Relaxed structures from a DFT study of W substituting for Si at the coincidence interface of Si-terminated CoSi2(111) with Ta-terminated WC-type TaN(0001)

They can include metastable forms and reference structures, such as a clean host or a free molecule. Learned potentials proposed many of the starting structures, and made any amorphous part.

A periodic cell (Co35N36Si69Ta48W), relaxed in r2SCAN with the first 45 atoms held:
189
Lattice="9.3964 3.255 0 -7.5171 6.51 0 -0.1639 0.9145 26.5371" pbc="T T T"
Si 1.687 0.742 0.128
Si -0.131 4.011 0.103
Si 3.576 4.045 0.129
Si 7.318 3.988 0.099
Si -3.946 4.058 0.101
Si -2.024 7.272 0.135
Si 1.707 7.274 0.096
N 1.868 2.199 21.622
N -0.972 2.737 21.575
N 6.531 3.838 21.599
N 3.727 4.382 21.619
N 0.939 4.903 21.608
N -1.88 5.462 21.583
N -4.708 6.033 21.604
N 5.61 6.568 21.572
N -2.832 8.194 21.626
N 2.803 7.103 21.67
N -0.011 7.632 21.677
N 1.852 9.805 21.669
Ta 0.573 3.221 23.025
Ta 5.259 4.99 23.018
Ta -3.072 6.56 23.031
Ta -2.212 3.837 23.082
Ta 8.086 4.396 23.073
Ta 2.438 5.461 23.113
Ta -0.325 5.97 23.085
Ta -5.94 7.055 23.11
Ta 4.397 7.661 23.074
Ta -1.253 8.77 23.114
Ta 3.425 2.756 23.169
Ta 1.547 8.18 23.328
Si 5.187 3.729 25.204
Si 1.699 3.808 25.207
Si 3.328 7.011 25.234
Si -0.369 7.232 25.238
Si -4.138 7.261 25.209
Si 1.672 10.322 25.232
Si -2.219 3.852 25.54
Co -0.35 2.758 25.626
Co -2.204 6.015 25.647
Co 5.301 6.028 25.629
Co -5.937 5.936 25.697
Co 1.456 6.027 25.702
Co -0.284 9.345 25.703
Co 3.421 2.764 26.134
Si -0.174 1.834 1.571
Si -5.807 5.09 1.582
Si -2.037 5.099 1.578
Si 1.701 5.101 1.585
Si 5.463 5.107 1.572
Si -0.161 8.36 1.586
Si 3.591 1.841 1.79
Co -3.92 4.012 2.341
Co -0.171 4.002 2.346
Co 7.345 4.021 2.341
Co 1.71 7.266 2.35
Co 1.676 0.735 2.378
Co 3.588 4.05 2.379
Co -2.01 7.249 2.384
Si -2.049 2.928 3.148
Si 5.479 2.934 3.148
Si -3.922 6.17 3.147
Si 3.595 6.207 3.147
Si 1.702 2.925 3.152
Si -0.144 6.16 3.156
Si 1.684 9.425 3.153
Si -3.925 4.004 4.659
Si -0.167 4.002 4.666
Si 3.591 3.998 4.685
Si 7.353 4.013 4.66
Si -5.805 7.251 4.683
Si -2.037 7.263 4.688
Si 1.709 7.255 4.669
Co -2.05 2.927 5.443
Co 1.71 2.906 5.44
Co 5.483 2.928 5.431
Co -3.913 6.173 5.43
Co -0.167 6.169 5.449
Co 3.593 6.164 5.431
Co 1.708 9.426 5.441
Si -0.18 1.831 6.202
Si 3.603 1.834 6.205
Si -2.039 5.084 6.232
Si 1.713 5.079 6.201
Si 5.476 5.093 6.222
Si -0.165 8.341 6.218
Si 3.595 8.337 6.168
Si -2.066 2.931 7.743
Si 1.707 2.896 7.722
Si 5.494 2.932 7.71
Si 3.589 6.139 7.72
Si -3.896 6.177 7.708
Si -0.162 6.154 7.739
Si 1.713 9.409 7.729
Co -0.207 1.828 8.519
Co 3.646 1.847 8.536
Co 1.71 5.048 8.508
Co -0.171 8.333 8.534
Co 3.644 8.307 8.456
Co -2.043 5.091 8.57
Co 5.465 5.088 8.55
Si -5.801 7.243 9.134
Si 1.74 7.242 9.2
Si -3.899 3.991 9.334
Si -0.172 3.99 9.328
Si 3.59 4.021 9.325
Si 7.325 3.982 9.303
Si -2.012 7.237 9.325
Si 3.611 8.299 10.696
Si -0.233 1.8 10.767
Si -2.06 5.07 10.836
Si 1.697 5.078 10.758
Si 5.455 5.077 10.812
Si -0.176 8.344 10.783
W 3.585 1.786 10.859
Co -5.875 7.215 11.368
Co 1.764 7.283 11.478
Co -3.831 3.905 11.808
Co 7.251 3.894 11.768
Co -0.197 4.059 11.75
Co 3.509 4.061 11.769
Co -2.119 7.168 11.941
Si -0.035 6.292 12.064
Si -1.961 2.741 12.232
Si 5.345 2.949 12.218
Si 3.607 6.263 12.169
Si 1.758 9.474 12.246
Si 1.657 2.788 12.263
Si -4.193 6.063 12.291
Ta 5.32 4.949 14.144
Ta 3.435 2.792 14.292
Ta 8.125 4.368 14.341
Ta 2.452 5.456 14.323
Ta -5.964 7.119 14.254
Ta 4.396 7.663 14.341
Ta 0.531 3.323 14.42
Ta -2.223 3.904 14.406
Ta -0.386 5.992 14.444
Ta 1.553 8.109 14.376
Ta -1.207 8.683 14.381
Ta -3.1 6.603 14.463
N 1.864 2.227 15.787
N -0.991 2.751 15.85
N 6.559 3.852 15.775
N 3.743 4.39 15.75
N -4.719 6.027 15.816
N 5.603 6.563 15.793
N 2.807 7.079 15.822
N 1.868 9.798 15.793
N 0.916 4.919 15.873
N -1.916 5.486 15.915
N -0.005 7.629 15.882
N -2.822 8.212 15.853
Ta 5.301 4.929 17.22
Ta -5.973 7.1 17.249
Ta 3.428 2.764 17.251
Ta 0.606 3.295 17.279
Ta -2.221 3.838 17.283
Ta 8.123 4.382 17.259
Ta 2.49 5.469 17.263
Ta -0.329 6.012 17.312
Ta -3.161 6.567 17.299
Ta 4.358 7.641 17.26
Ta 1.553 8.182 17.286
Ta -1.269 8.734 17.28
N 1.866 2.209 18.715
N -0.964 2.747 18.721
N 6.554 3.846 18.707
N 3.739 4.385 18.706
N 0.929 4.926 18.729
N -1.897 5.469 18.736
N -4.727 6.015 18.719
N 5.609 6.552 18.705
N 2.798 7.098 18.734
N -0.011 7.645 18.748
N -2.839 8.196 18.729
N 1.86 9.806 18.728
Ta 5.299 4.925 20.148
Ta 3.426 2.758 20.183
Ta 0.611 3.292 20.164
Ta -2.214 3.839 20.162
Ta 8.118 4.374 20.172
Ta 2.49 5.471 20.185
Ta -0.322 6.011 20.192
Ta -3.151 6.56 20.171
Ta -5.974 7.096 20.183
Ta 4.36 7.646 20.173
Ta 1.548 8.182 20.233
Ta -1.271 8.723 20.19

A periodic cell (Co35N36Si69Ta48W), relaxed in r2SCAN with the first 45 atoms held:
189
Lattice="9.3964 3.255 0 -7.5171 6.51 0 -0.1639 0.9145 26.5371" pbc="T T T"
Si 1.687 0.742 0.128
Si -0.131 4.011 0.103
Si 3.576 4.045 0.129
Si 7.318 3.988 0.099
Si -3.946 4.058 0.101
Si -2.024 7.272 0.135
Si 1.707 7.274 0.096
N 1.868 2.199 21.622
N -0.972 2.737 21.575
N 6.531 3.838 21.599
N 3.727 4.382 21.619
N 0.939 4.903 21.608
N -1.88 5.462 21.583
N -4.708 6.033 21.604
N 5.61 6.568 21.572
N -2.832 8.194 21.626
N 2.803 7.103 21.67
N -0.011 7.632 21.677
N 1.852 9.805 21.669
Ta 0.573 3.221 23.025
Ta 5.259 4.99 23.018
Ta -3.072 6.56 23.031
Ta -2.212 3.837 23.082
Ta 8.086 4.396 23.073
Ta 2.438 5.461 23.113
Ta -0.325 5.97 23.085
Ta -5.94 7.055 23.11
Ta 4.397 7.661 23.074
Ta -1.253 8.77 23.114
Ta 3.425 2.756 23.169
Ta 1.547 8.18 23.328
Si 5.187 3.729 25.204
Si 1.699 3.808 25.207
Si 3.328 7.011 25.234
Si -0.369 7.232 25.238
Si -4.138 7.261 25.209
Si 1.672 10.322 25.232
Si -2.219 3.852 25.54
Co -0.35 2.758 25.626
Co -2.204 6.015 25.647
Co 5.301 6.028 25.629
Co -5.937 5.936 25.697
Co 1.456 6.027 25.702
Co -0.284 9.345 25.703
Co 3.421 2.764 26.134
Si -0.146 1.819 1.565
Si -5.776 5.077 1.576
Si -2.005 5.084 1.569
Si 1.736 5.081 1.581
Si 5.494 5.088 1.565
Si -0.126 8.337 1.58
Si 3.64 1.816 1.786
Co -3.886 3.994 2.328
Co -0.132 3.983 2.335
Co 7.38 3.994 2.333
Co 1.756 7.241 2.342
Co 1.715 0.723 2.362
Co 3.633 4.023 2.376
Co -1.964 7.226 2.38
Si -2.007 2.902 3.115
Si 1.749 2.904 3.142
Si -3.88 6.148 3.123
Si -0.093 6.135 3.149
Si 3.644 6.179 3.141
Si 1.731 9.399 3.13
Si 5.53 2.903 3.154
Si -3.846 3.957 4.634
Si -0.086 3.954 4.645
Si 7.433 3.951 4.645
Si 3.684 3.949 4.678
Si -5.73 7.212 4.655
Si -1.939 7.203 4.672
Si 1.808 7.203 4.654
Co -1.971 2.866 5.394
Co 1.794 2.868 5.426
Co 5.579 2.857 5.447
Co -3.841 6.128 5.391
Co -0.048 6.112 5.438
Co 3.697 6.113 5.43
Co 1.798 9.369 5.409
Si -0.088 1.778 6.149
Si -1.951 5.036 6.128
Si 3.689 1.778 6.157
Si 1.827 5.028 6.211
Si 5.579 5.021 6.207
Si -0.054 8.276 6.211
Si 3.693 8.286 6.16
Si 1.83 2.833 7.7
Si 5.649 2.821 7.734
Si -1.941 2.853 7.672
Si -3.798 6.113 7.667
Si 0.012 6.089 7.727
Si 3.752 6.054 7.713
Si 1.862 9.315 7.686
Co -0.098 1.732 8.446
Co 3.742 1.769 8.449
Co -1.922 5.045 8.402
Co 1.905 4.985 8.538
Co 5.632 4.982 8.546
Co 0.035 8.238 8.538
Co 3.764 8.22 8.458
Si -5.673 7.173 9.071
Si -0.005 3.915 9.159
Si -3.776 3.885 9.261
Si 3.777 3.895 9.313
Si 7.474 3.869 9.309
Si 1.921 7.137 9.291
Si -1.895 7.22 9.296
Si -1.877 4.875 10.508
Si -0.05 1.758 10.666
Si 3.626 1.765 10.711
Si 3.833 8.197 10.706
Si 1.994 4.915 10.812
Si 5.675 4.911 10.822
Si 0.14 8.205 10.786
Co -5.763 7.14 11.276
Co 0.006 3.873 11.457
Co -3.64 3.831 11.716
Co 2.082 7.174 11.708
Co 3.892 3.79 11.841
Co 7.142 3.581 12.01
W -1.91 7.682 12.042
Si 1.836 2.691 12.216
Si 0.281 6.037 12.162
Si 3.897 6.014 12.164
Si 1.883 9.48 12.222
Si -1.75 2.627 12.261
Si -4.068 6.083 12.261
Co -1.819 5.309 12.548
Ta 5.305 4.943 14.226
Ta 3.429 2.78 14.321
Ta 0.517 3.34 14.348
Ta 2.403 5.48 14.277
Ta -5.951 7.113 14.258
Ta 4.344 7.644 14.301
Ta 8.114 4.378 14.379
Ta 1.488 8.159 14.357
Ta -1.278 8.775 14.409
Ta -2.275 3.857 14.467
Ta -0.39 6.057 14.534
Ta -3.136 6.604 14.502
N 1.831 2.236 15.777
N 6.545 3.888 15.83
N 3.721 4.403 15.759
N -4.755 6.022 15.828
N 5.555 6.571 15.829
N 2.762 7.095 15.797
N 1.853 9.807 15.807
N -0.991 2.767 15.859
N 0.897 4.934 15.855
N -1.933 5.475 15.927
N -0.05 7.674 15.909
N -2.851 8.224 15.874
Ta 5.277 4.943 17.242
Ta 3.402 2.775 17.258
Ta 0.593 3.304 17.268
Ta -2.239 3.849 17.304
Ta 8.111 4.394 17.275
Ta 2.47 5.478 17.254
Ta -0.345 6.024 17.33
Ta -3.182 6.573 17.312
Ta -5.992 7.108 17.253
Ta 4.332 7.649 17.259
Ta 1.533 8.195 17.288
Ta -1.29 8.75 17.301
N 1.85 2.217 18.718
N -0.97 2.756 18.726
N 6.541 3.856 18.721
N 3.72 4.394 18.712
N 0.919 4.929 18.73
N -1.911 5.476 18.747
N -4.744 6.019 18.724
N 5.59 6.562 18.716
N 2.783 7.105 18.734
N -2.854 8.203 18.739
N 1.85 9.811 18.735
N -0.022 7.654 18.759
Ta 3.417 2.762 20.186
Ta 0.605 3.296 20.164
Ta -2.22 3.842 20.168
Ta 8.112 4.378 20.177
Ta 5.29 4.93 20.155
Ta 2.482 5.475 20.185
Ta -0.327 6.014 20.196
Ta -3.159 6.564 20.176
Ta -5.981 7.099 20.185
Ta 4.351 7.65 20.176
Ta 1.542 8.185 20.235
Ta -1.278 8.727 20.197

A periodic cell (Co35N36Si69Ta48W), relaxed in r2SCAN with the first 45 atoms held:
189
Lattice="9.3964 3.255 0 -7.5171 6.51 0 -0.1639 0.9145 26.5371" pbc="T T T"
Si 1.687 0.742 0.128
Si -0.131 4.011 0.103
Si 3.576 4.045 0.129
Si 7.318 3.988 0.099
Si -3.946 4.058 0.101
Si -2.024 7.272 0.135
Si 1.707 7.274 0.096
N 1.868 2.199 21.622
N -0.972 2.737 21.575
N 6.531 3.838 21.599
N 3.727 4.382 21.619
N 0.939 4.903 21.608
N -1.88 5.462 21.583
N -4.708 6.033 21.604
N 5.61 6.568 21.572
N -2.832 8.194 21.626
N 2.803 7.103 21.67
N -0.011 7.632 21.677
N 1.852 9.805 21.669
Ta 0.573 3.221 23.025
Ta 5.259 4.99 23.018
Ta -3.072 6.56 23.031
Ta -2.212 3.837 23.082
Ta 8.086 4.396 23.073
Ta 2.438 5.461 23.113
Ta -0.325 5.97 23.085
Ta -5.94 7.055 23.11
Ta 4.397 7.661 23.074
Ta -1.253 8.77 23.114
Ta 3.425 2.756 23.169
Ta 1.547 8.18 23.328
Si 5.187 3.729 25.204
Si 1.699 3.808 25.207
Si 3.328 7.011 25.234
Si -0.369 7.232 25.238
Si -4.138 7.261 25.209
Si 1.672 10.322 25.232
Si -2.219 3.852 25.54
Co -0.35 2.758 25.626
Co -2.204 6.015 25.647
Co 5.301 6.028 25.629
Co -5.937 5.936 25.697
Co 1.456 6.027 25.702
Co -0.284 9.345 25.703
Co 3.421 2.764 26.134
Si -0.178 1.841 1.571
Si -5.811 5.098 1.582
Si -2.041 5.108 1.577
Si 1.699 5.11 1.584
Si 5.46 5.116 1.57
Si -0.165 8.368 1.585
Si 3.585 1.85 1.789
Co -3.924 4.022 2.34
Co -0.174 4.011 2.344
Co 7.339 4.031 2.341
Co 1.705 7.276 2.347
Co 1.671 0.743 2.376
Co 3.585 4.059 2.375
Co -2.016 7.259 2.383
Si -2.053 2.939 3.146
Si 1.697 2.934 3.15
Si 5.474 2.945 3.147
Si -3.928 6.181 3.149
Si 3.589 6.219 3.141
Si -0.15 6.17 3.152
Si 1.678 9.436 3.155
Si 1.701 0.762 4.678
Si -3.933 4.026 4.657
Si -0.174 4.018 4.662
Si 3.583 4.022 4.676
Si 7.34 4.033 4.66
Si -2.045 7.279 4.685
Si 1.697 7.276 4.663
Co 1.708 2.931 5.435
Co 5.466 2.945 5.431
Co -2.057 2.95 5.443
Co -3.922 6.196 5.434
Co -0.175 6.184 5.444
Co 3.58 6.19 5.423
Co 1.692 9.448 5.443
Si -0.18 1.856 6.192
Si 3.592 1.855 6.203
Si -2.051 5.109 6.234
Si 1.704 5.101 6.2
Si 5.463 5.116 6.205
Si -0.18 8.36 6.203
Si 3.586 8.361 6.158
Si 1.707 2.927 7.714
Si -2.08 2.962 7.738
Si 5.478 2.965 7.707
Si -3.898 6.215 7.716
Si -0.181 6.178 7.732
Si 3.567 6.166 7.706
Si 1.693 9.446 7.73
Co 3.632 8.338 8.439
Co -0.205 1.881 8.507
Co 3.629 1.89 8.525
Co 1.696 5.072 8.513
Co 5.437 5.117 8.528
Co -0.203 8.352 8.512
Co -2.057 5.123 8.582
Si -5.802 7.276 9.095
Si 1.726 7.272 9.158
Si -3.903 4.014 9.312
Si -0.192 4.048 9.329
Si 3.573 4.036 9.327
Si 7.319 4.023 9.251
Si -2.065 7.275 9.329
Si -0.216 1.932 10.745
Si 3.669 8.335 10.68
Si 3.606 1.873 10.779
Si 1.695 5.059 10.77
Si 5.429 5.126 10.787
Si -0.225 8.359 10.755
Si -2.067 5.136 10.851
Co -5.826 7.308 11.311
Co 1.78 7.285 11.414
Co 7.259 3.963 11.622
Co -3.856 3.98 11.802
Co -0.199 4.104 11.809
Co 3.53 4.081 11.803
Co -2.12 7.246 11.919
Si -0.051 6.35 12.068
Si -1.998 2.78 12.211
Si 1.704 2.825 12.231
Si 5.34 2.964 12.166
Si -4.175 6.183 12.247
Si 3.608 6.267 12.162
W 1.764 9.47 12.196
Ta 5.324 4.936 14.151
Ta 3.453 2.78 14.292
Ta 2.469 5.436 14.329
Ta -5.952 7.126 14.295
Ta 4.373 7.67 14.324
Ta 0.539 3.311 14.419
Ta -2.222 3.895 14.409
Ta 8.12 4.376 14.351
Ta -0.382 5.964 14.442
Ta 1.547 8.102 14.401
Ta -1.177 8.692 14.358
Ta -3.099 6.582 14.456
N 1.869 2.226 15.801
N 6.555 3.843 15.786
N 3.746 4.382 15.757
N -4.72 6.019 15.824
N 5.598 6.561 15.785
N 2.82 7.06 15.83
N -2.814 8.2 15.841
N 1.869 9.799 15.804
N -0.981 2.752 15.86
N 0.916 4.909 15.876
N -1.911 5.474 15.914
N -0.013 7.624 15.882
Ta 5.303 4.925 17.221
Ta 3.432 2.758 17.251
Ta 0.61 3.291 17.284
Ta -2.22 3.834 17.283
Ta 8.124 4.379 17.265
Ta 2.492 5.463 17.265
Ta -0.327 6.008 17.311
Ta -3.157 6.562 17.296
Ta -5.97 7.096 17.26
Ta 4.361 7.635 17.259
Ta 1.554 8.178 17.291
Ta -1.269 8.729 17.276
N 1.869 2.207 18.719
N -0.963 2.746 18.723
N 6.554 3.842 18.709
N 3.741 4.381 18.707
N 0.93 4.923 18.732
N -1.896 5.467 18.736
N -4.724 6.011 18.721
N 5.609 6.55 18.706
N 2.799 7.095 18.735
N -0.012 7.642 18.747
N -2.837 8.192 18.728
N 1.861 9.802 18.733
Ta 5.299 4.923 20.148
Ta 3.427 2.756 20.183
Ta 0.612 3.291 20.166
Ta -2.214 3.838 20.162
Ta 8.118 4.372 20.174
Ta 2.491 5.469 20.186
Ta -0.321 6.01 20.192
Ta -3.15 6.558 20.17
Ta -5.973 7.094 20.185
Ta 4.361 7.645 20.174
Ta 1.548 8.18 20.234
Ta -1.27 8.722 20.19

A slab (Co35N36Si69Ta48W), relaxed in r2SCAN with the first 45 atoms held:
189
Lattice="9.3964 3.255 0 -7.5171 6.51 0 0 0 37.41" pbc="T T F"
N -0.974 2.744 13.722
N -3.788 3.32 13.722
N 6.529 3.841 13.749
N 0.934 4.908 13.749
N -1.882 5.469 13.722
N -4.71 6.039 13.749
N -0.03 0.044 13.817
N 4.682 1.687 13.768
N 1.865 2.205 13.768
N 3.722 4.386 13.768
N 2.799 7.108 13.817
N -0.016 7.635 13.817
Ta -1.312 1.146 15.223
Ta 0.571 3.227 15.17
Ta -2.215 3.844 15.227
Ta -5.002 4.412 15.223
Ta 5.255 4.995 15.17
Ta -0.329 5.974 15.223
Ta -3.073 6.565 15.17
Ta 1.574 0.55 15.258
Ta 6.261 2.263 15.258
Ta 3.423 2.759 15.314
Ta 2.434 5.465 15.258
Ta 1.544 8.184 15.473
Si -0.207 0.553 17.38
Si 5.188 3.728 17.352
Si 1.702 3.803 17.352
Si 3.328 7.006 17.38
Si -0.368 7.228 17.38
Si -4.138 7.257 17.352
Si -2.215 3.844 17.686
Co -0.345 2.753 17.779
Co 7.234 2.831 17.846
Co -5.937 5.933 17.846
Co -2.204 6.009 17.779
Co 1.456 6.023 17.846
Co 5.302 6.026 17.779
Co 3.423 2.759 18.279
Si 1.526 1.652 18.813
Si -0.294 4.922 18.784
Si 7.155 4.897 18.784
Si -4.108 4.968 18.784
Si 3.413 4.956 18.813
Si -2.187 8.18 18.813
Si 1.544 8.184 18.778
Ta 1.543 0.589 6.504
Ta -1.275 1.131 6.503
Ta 6.243 2.217 6.504
Ta 3.423 2.76 6.502
Ta 0.605 3.303 6.501
Ta -2.215 3.845 6.498
Ta -5.035 4.388 6.503
Ta 5.302 4.929 6.501
Ta 2.483 5.473 6.504
Ta -0.335 6.016 6.503
Ta -3.155 6.558 6.501
Ta 1.544 8.185 6.509
N -0.022 0.045 7.983
N 4.677 1.676 7.978
N 1.858 2.216 7.978
N -0.962 2.758 7.975
N -3.782 3.303 7.975
N 6.555 3.844 7.978
N 3.735 4.387 7.978
N 0.918 4.93 7.978
N -1.9 5.473 7.975
N -4.722 6.015 7.978
N 2.795 7.101 7.983
N -0.02 7.643 7.983
Ta 1.543 0.589 9.411
Ta -1.275 1.13 9.408
Ta 6.243 2.216 9.411
Ta 3.423 2.759 9.408
Ta 0.605 3.301 9.403
Ta -2.215 3.844 9.399
Ta -5.036 4.388 9.408
Ta 5.301 4.929 9.403
Ta 2.483 5.473 9.411
Ta -0.334 6.016 9.408
Ta -3.154 6.558 9.403
Ta 1.544 8.184 9.422
N -0.024 0.041 10.879
N 4.678 1.679 10.865
N 1.86 2.214 10.865
N -0.964 2.755 10.857
N -3.784 3.306 10.857
N 6.554 3.842 10.862
N 3.732 4.386 10.865
N 0.92 4.93 10.862
N -1.896 5.473 10.857
N -4.722 6.017 10.861
N 2.793 7.104 10.879
N -0.017 7.643 10.879
Ta 1.541 0.589 12.331
Ta -1.28 1.123 12.32
Ta 6.244 2.214 12.331
Ta 3.423 2.759 12.33
Ta 0.607 3.297 12.304
Ta -2.215 3.844 12.299
Ta -5.039 4.396 12.32
Ta 5.297 4.929 12.304
Ta 2.485 5.475 12.331
Ta -0.325 6.014 12.32
Ta -3.152 6.562 12.304
Ta 1.544 8.184 12.375
Si -0.34 2.751 20.262
Si 7.189 2.765 20.267
Si -5.973 6.009 20.272
Si -2.203 6.016 20.258
Si 1.536 6.019 20.268
Si 5.296 6.026 20.257
Si 3.425 2.761 20.475
Co -4.087 4.935 21.03
Co -0.338 4.923 21.032
Co 7.174 4.938 21.029
Co 1.542 8.186 21.036
Co 1.51 1.657 21.075
Co 3.423 4.973 21.068
Co -2.177 8.166 21.07
Si -0.365 0.581 21.844
Si -2.216 3.848 21.83
Si 1.537 3.85 21.848
Si 5.309 3.852 21.84
Si -4.092 7.094 21.847
Si -0.312 7.082 21.845
Si 3.424 7.131 21.84
Si 1.54 1.677 23.392
Si -4.098 4.941 23.35
Si -0.336 4.93 23.354
Si 3.422 4.932 23.375
Si 7.186 4.938 23.351
Si -2.211 8.187 23.378
Si 1.546 8.189 23.359
Co -0.342 0.594 24.14
Co 1.543 3.847 24.141
Co -2.224 3.853 24.122
Co 5.31 3.853 24.129
Co -4.096 7.104 24.141
Co -0.329 7.097 24.138
Co 3.427 7.103 24.128
Si -0.352 2.771 24.903
Si 3.435 2.771 24.909
Si 7.175 2.755 24.894
Si -5.976 6.007 24.908
Si -2.208 6.014 24.889
Si 1.547 6.024 24.894
Si 5.302 6.019 24.895
Si -0.344 0.586 26.435
Si 5.314 3.849 26.436
Si -2.221 3.857 26.435
Si 1.542 3.859 26.434
Si -4.083 7.1 26.434
Si -0.333 7.102 26.443
Si 3.421 7.095 26.437
Co -0.348 2.766 27.221
Co 3.431 2.771 27.224
Co 7.192 2.758 27.194
Co -5.971 6.008 27.224
Co -2.216 6.028 27.191
Co 1.54 6.012 27.194
Co 5.303 6.017 27.196
W 1.544 1.679 28.049
Si -4.081 4.921 27.988
Si -0.346 4.943 27.99
Si 3.429 4.947 27.993
Si 7.165 4.926 27.991
Si -2.198 8.194 27.994
Si 1.544 8.169 27.995
Si 7.202 2.761 29.499
Si -2.223 6.035 29.497
Si 1.536 6.003 29.499
Si 5.302 6.016 29.511
Si -0.372 2.778 29.559
Si 3.457 2.784 29.56
Si -5.968 5.978 29.56
Co -4.078 4.93 30.279
Co -0.353 4.939 30.284
Co 3.418 4.945 30.284
Co 7.173 4.921 30.281
Co -2.198 8.198 30.288
Co 1.548 8.169 30.288
Co 1.544 1.677 30.36
Si -0.335 7.103 30.943
Si -0.353 0.576 30.972
Si -2.222 3.839 30.951
Si 1.534 3.872 30.97
Si 5.296 3.86 30.954
Si -4.071 7.099 30.971
Si 3.435 7.103 30.953

A slab (Co35N36Si69Ta48W), relaxed in r2SCAN with the first 45 atoms held:
189
Lattice="9.3964 3.255 0 -7.5171 6.51 0 0 0 37.41" pbc="T T F"
N -0.974 2.744 13.722
N -3.788 3.32 13.722
N 6.529 3.841 13.749
N 0.934 4.908 13.749
N -1.882 5.469 13.722
N -4.71 6.039 13.749
N -0.03 0.044 13.817
N 4.682 1.687 13.768
N 1.865 2.205 13.768
N 3.722 4.386 13.768
N 2.799 7.108 13.817
N -0.016 7.635 13.817
Ta -1.312 1.146 15.223
Ta 0.571 3.227 15.17
Ta -2.215 3.844 15.227
Ta -5.002 4.412 15.223
Ta 5.255 4.995 15.17
Ta -0.329 5.974 15.223
Ta -3.073 6.565 15.17
Ta 1.574 0.55 15.258
Ta 6.261 2.263 15.258
Ta 3.423 2.759 15.314
Ta 2.434 5.465 15.258
Ta 1.544 8.184 15.473
Si -0.207 0.553 17.38
Si 5.188 3.728 17.352
Si 1.702 3.803 17.352
Si 3.328 7.006 17.38
Si -0.368 7.228 17.38
Si -4.138 7.257 17.352
Si -2.215 3.844 17.686
Co -0.345 2.753 17.779
Co 7.234 2.831 17.846
Co -5.937 5.933 17.846
Co -2.204 6.009 17.779
Co 1.456 6.023 17.846
Co 5.302 6.026 17.779
Co 3.423 2.759 18.279
Si 1.526 1.652 18.813
Si -0.294 4.922 18.784
Si 7.155 4.897 18.784
Si -4.108 4.968 18.784
Si 3.413 4.956 18.813
Si -2.187 8.18 18.813
Si 1.544 8.184 18.778
Ta 1.543 0.589 6.506
Ta -1.275 1.131 6.504
Ta 6.243 2.217 6.506
Ta 3.423 2.76 6.504
Ta 0.604 3.302 6.502
Ta -2.215 3.845 6.499
Ta -5.035 4.388 6.504
Ta 5.302 4.929 6.502
Ta 2.483 5.473 6.506
Ta -0.335 6.016 6.504
Ta -3.155 6.558 6.502
Ta 1.544 8.185 6.511
N -0.022 0.045 7.984
N 4.676 1.676 7.979
N 1.858 2.216 7.979
N -0.962 2.758 7.976
N -3.782 3.303 7.976
N 6.555 3.844 7.979
N 3.735 4.387 7.979
N 0.918 4.93 7.979
N -1.901 5.473 7.976
N -4.722 6.015 7.979
N 2.795 7.101 7.984
N -0.02 7.643 7.984
Ta 1.543 0.589 9.412
Ta -1.275 1.13 9.409
Ta 6.243 2.216 9.412
Ta 3.423 2.76 9.409
Ta 0.605 3.301 9.404
Ta -2.215 3.844 9.4
Ta -5.036 4.388 9.409
Ta 5.301 4.929 9.405
Ta 2.483 5.473 9.412
Ta -0.334 6.016 9.409
Ta -3.154 6.558 9.404
Ta 1.544 8.184 9.423
N -0.024 0.041 10.88
N 4.677 1.679 10.866
N 1.86 2.213 10.866
N -0.964 2.755 10.857
N -3.784 3.306 10.857
N 6.554 3.842 10.862
N 3.732 4.386 10.866
N 0.92 4.93 10.862
N -1.897 5.473 10.857
N -4.722 6.017 10.862
N 2.793 7.104 10.88
N -0.017 7.643 10.88
Ta 1.541 0.589 12.331
Ta -1.28 1.123 12.32
Ta 6.244 2.214 12.331
Ta 3.423 2.759 12.331
Ta 0.607 3.297 12.304
Ta -2.215 3.844 12.299
Ta -5.039 4.396 12.32
Ta 5.297 4.929 12.304
Ta 2.485 5.475 12.331
Ta -0.325 6.014 12.32
Ta -3.152 6.562 12.304
Ta 1.544 8.184 12.376
Si -0.337 2.747 20.261
Si 7.192 2.761 20.268
Si -5.97 6.004 20.269
Si -2.2 6.012 20.258
Si 1.541 6.016 20.269
Si 5.299 6.022 20.259
Si 3.428 2.757 20.471
Co -4.082 4.93 21.03
Co -0.333 4.918 21.032
Co 7.177 4.932 21.031
Co 1.547 8.182 21.036
Co 1.513 1.651 21.071
Co 3.427 4.967 21.07
Co -2.175 8.161 21.07
Si -0.36 0.576 21.842
Si -2.211 3.841 21.832
Si 1.54 3.844 21.844
Si 5.312 3.846 21.841
Si -4.089 7.089 21.841
Si -0.307 7.077 21.843
Si 3.432 7.125 21.842
Si 1.547 1.67 23.381
Si -4.082 4.927 23.352
Si -0.327 4.92 23.356
Si 3.431 4.931 23.377
Si 7.19 4.927 23.357
Si -2.202 8.178 23.379
Si 1.553 8.182 23.358
Co -0.334 0.585 24.132
Co -2.205 3.838 24.126
Co 1.551 3.84 24.133
Co 5.314 3.841 24.13
Co -4.087 7.095 24.13
Co -0.321 7.086 24.131
Co 3.435 7.103 24.13
Si 7.188 2.749 24.892
Si -0.329 2.754 24.916
Si 3.434 2.755 24.895
Si -5.966 6.012 24.893
Si -2.205 6.007 24.886
Si 1.557 6.01 24.893
Si 5.311 6.009 24.888
Si -0.322 0.585 26.435
Si -2.202 3.834 26.432
Si 1.555 3.839 26.434
Si 5.318 3.831 26.432
Si -4.079 7.099 26.431
Si -0.327 7.091 26.435
Si 3.438 7.097 26.438
Co 7.199 2.745 27.193
Co -0.322 2.752 27.248
Co 3.439 2.758 27.195
Co -5.955 6.011 27.192
Co -2.209 6.005 27.188
Co 1.556 6.014 27.193
Co 5.313 5.999 27.189
Si 1.576 1.659 27.986
Si -4.078 4.912 27.984
Si -0.322 4.941 27.979
Si 3.427 4.922 27.992
Si 7.178 4.909 27.981
Si -2.201 8.175 27.979
Si 1.565 8.185 27.991
Si 7.191 2.739 29.493
Si 3.451 2.754 29.493
Si -5.942 6.006 29.494
Si -2.209 6.016 29.489
Si 1.553 6.024 29.496
Si 5.306 5.991 29.492
W -0.32 2.752 29.639
Co 1.603 1.65 30.3
Co -4.086 4.914 30.276
Co 3.438 4.931 30.285
Co 7.16 4.893 30.294
Co -0.329 4.968 30.292
Co -2.2 8.173 30.281
Co 1.567 8.174 30.284
Si 3.437 7.093 30.918
Si -0.318 0.51 30.958
Si 5.273 3.804 30.957
Si -2.264 3.87 30.953
Si 1.619 3.877 30.958
Si -4.032 7.065 30.956
Si -0.321 7.146 30.956
